Simulation summary

* H₂O on Si-terminated NbSi₂(101̄2): rev-vdW-DF2 shortest adsorbate-to-substrate O–Nb bond distance 2.44 Å, oxygen–hydrogen bond length in the adsorbate 0.98 Å